First-principles data

| formula | system | method | remark | result |
|---|---|---|---|---|
| gaseous Hf(iPr)Cl2 | name: dichloro(isopropyl)hafnium | ωB97M-V//ωB97X-D3(BJ) | not checked against measurements | adiabatic electron affinity 1.04 eV |
| gaseous WBr | name: tungsten monobromide | B2GP-PLYP-D3(BJ)//ωB97X-D3(BJ) | not checked against measurements; includes a large, rough spin-orbit shift; a ground state's spin is unsure | adiabatic electron affinity 1.59 eV; E(neutral) − E(anion) at the anion's equilibrium geometry 1.66 eV |
| gaseous InMeF(dmp) | name: (3-dimethylaminopropyl)fluoro(methyl)indium | B2GP-PLYP-D3(BJ)//ωB97X-D3(BJ) | not checked against measurements; the ion is at best metastable; a dipole-bound anion wouldn't show in this basis | EA (adiabatic, to the rearranged anion) -0.22 eV |
| gaseous Si(SiH3)F3 | name: trifluoro(silyl)silane | r²SCAN-D4//ωB97X-D3(BJ) | not checked against measurements; the ion is at best metastable | adiabatic electron affinity 0.14 eV; E(neutral) − E(anion) at the anion's equilibrium geometry 1.55 eV |
| gaseous PMe(SMe) | name: (methanethiolato)(methyl)phosphorus | ωB97M-V//ωB97X-D3(BJ) | not checked against measurements | adiabatic electron affinity 1.09 eV |
| gaseous RuBr4 | name: ruthenium tetrabromide | CCSD(T)//ωB97X-D3(BJ) | not checked against measurements; a ground state's spin is unsure | adiabatic electron affinity 3.96 eV; E(neutral) − E(anion) at the anion's equilibrium geometry 4.43 eV |
| gaseous NFCl | name: chlorofluoronitrogen | PBE0-D3(BJ)//ωB97X-D3(BJ) | not checked against measurements; a ground state's spin is unsure | EA (adiabatic, anion made up of loosely associated fragments) 1.59 eV; vertical photodetachment energy of the anion (loosely associated fragments) 3.56 eV |
| gaseous AlH2F | name: fluorodihydridoaluminium | PBE0-D3(BJ)//ωB97X-D3(BJ) | not checked against measurements | adiabatic electron affinity 0.46 eV; E(neutral) − E(anion) at the anion's equilibrium geometry 1.23 eV |
| gaseous RuOF4 | name: tetrafluorooxoruthenium | CCSD(T)//ωB97X-D3(BJ) | not checked against measurements; a ground state's spin is unsure | adiabatic electron affinity 4.35 eV |
| gaseous CoH | name: cobalt monohydride | CCSD(T)//ωB97X-D3(BJ) | not checked against measurements; spin-contaminated; a ground state's spin is unsure | adiabatic electron affinity 0.64 eV |
| gaseous SiMe2Cl | name: chlorodimethylsilicon | B2GP-PLYP-D3(BJ)//ωB97X-D3(BJ) | - | adiabatic electron affinity 1.43 eV |
| gaseous GaH | name: gallium monohydride | PBE0-D3(BJ)//ωB97X-D3(BJ) | not checked against measurements; more diffuse functions might bind the anion more | adiabatic electron affinity 0.20 eV; E(neutral) − E(anion) at the anion's equilibrium geometry 0.20 eV |
| gaseous BCl2(OtBu) | name: (tert-butoxy)dichloroborane | ωB97M-V//ωB97X-D3(BJ) | not checked against measurements; the ion is at best metastable; a dipole-bound anion wouldn't show in this basis | adiabatic electron affinity -0.39 eV |
| gaseous NbCl4(OH2) | name: aquatetrachloroniobium | ωB97M-V//ωB97X-D3(BJ) | not checked against measurements | adiabatic electron affinity 2.52 eV |
| gaseous NHEt | name: ethylaminyl radical | r²SCAN-D4//ωB97X-D3(BJ) | this method's mean absolute error is over its lab check's limit | adiabatic electron affinity 0.41 eV |
| gaseous FeI(CO)2 | name: dicarbonyliodoiron | ωB97M-V//ωB97X-D3(BJ) | not checked against measurements; unsure, as CCSD(T) disagrees; spin-contaminated | adiabatic electron affinity 1.93 eV |
| gaseous SiH2(StBu) | name: (tert-butanethiolato)dihydridosilicon | ωB97M-V//ωB97X-D3(BJ) | not checked against measurements | adiabatic electron affinity 1.78 eV |
| gaseous GeMe(NH2) | name: amido(methyl)germanium | r²SCAN-D4//ωB97X-D3(BJ) | not checked against measurements; more diffuse functions might bind the anion more; the ion is at best metastable | adiabatic electron affinity 0.09 eV; E(neutral) − E(anion) at the anion's equilibrium geometry 0.34 eV |
| gaseous HfCp(OH)3 | name: (cyclopentadienyl)trihydroxohafnium | ωB97M-V//ωB97X-D3(BJ) | not checked against measurements; the ion is at best metastable | adiabatic electron affinity -0.81 eV; E(neutral) − E(anion) at the anion's equilibrium geometry 1.04 eV |
| gaseous AlH2(NEtMe) | name: (ethylmethylamido)dihydridoaluminium | PBE0-D3(BJ)//ωB97X-D3(BJ) | not checked against measurements; the ion is at best metastable | adiabatic electron affinity 0.08 eV; E(neutral) − E(anion) at the anion's equilibrium geometry 0.68 eV |
| gaseous ZnMe(py) | name: methyl(pyridine)zinc | ωB97M-V//ωB97X-D3(BJ) | not checked against measurements | EA (adiabatic, anion made up of loosely associated fragments) 0.59 eV |
| gaseous BH2(py) | name: dihydrido(pyridine)boron | ωB97M-V//ωB97X-D3(BJ) | not checked against measurements | adiabatic electron affinity 0.42 eV |
| gaseous CF3SH | name: trifluoromethanethiol | B2GP-PLYP-D3(BJ)//ωB97X-D3(BJ) | not checked against measurements | EA (adiabatic, anion made up of loosely associated fragments) 0.90 eV; vertical photodetachment energy of the anion (loosely associated fragments) 2.66 eV |
| gaseous Ir(OH) | name: hydroxoiridium | CCSD(T)//ωB97X-D3(BJ) | not checked against measurements; a ground state's spin is unsure | adiabatic electron affinity 1.38 eV |
| gaseous SeOF3 | name: trifluorooxoselenium | B2GP-PLYP-D3(BJ)//ωB97X-D3(BJ) | - | adiabatic electron affinity 5.17 eV |
| gaseous SiMe(SMe) | name: (methanethiolato)(methyl)silicon | ωB97M-V//ωB97X-D3(BJ) | not checked against measurements | adiabatic electron affinity 0.37 eV |
| gaseous YCl2(OH2) | name: aquadichloroyttrium | ωB97M-V//ωB97X-D3(BJ) | not checked against measurements | EA (adiabatic, anion made up of loosely associated fragments) 0.98 eV |
| gaseous BuPO3H2 | name: butylphosphonic acid | CCSD(T)//ωB97X-D3(BJ) | not checked against measurements; more diffuse functions might bind the anion more; the ion is at best metastable | adiabatic electron affinity -0.12 eV; E(neutral) − E(anion) at the anion's equilibrium geometry 0.26 eV |
| gaseous ScCl2(NCMe) | name: (acetonitrile)dichloroscandium | ωB97M-V//ωB97X-D3(BJ) | not checked against measurements | EA (adiabatic, to the rearranged anion) 3.47 eV |
| gaseous NbCl | name: niobium monochloride | ωB97M-V//ωB97X-D3(BJ) | not checked against measurements; a ground state's spin is unsure | adiabatic electron affinity 1.02 eV; E(neutral) − E(anion) at the anion's equilibrium geometry 1.13 eV |
| gaseous SeH(SiMe3) | name: hydrido(trimethylsilyl)selenium | ωB97M-V//ωB97X-D3(BJ) | not checked against measurements; the ion is at best metastable | EA (adiabatic, anion made up of loosely associated fragments) -0.59 eV; vertical photodetachment energy of the anion (loosely associated fragments) 1.66 eV |
| gaseous SiF3(OEt) | name: ethoxytrifluorosilane | B2GP-PLYP-D3(BJ)//ωB97X-D3(BJ) | not checked against measurements; the ion is at best metastable; a dipole-bound anion wouldn't show in this basis | adiabatic electron affinity -0.83 eV |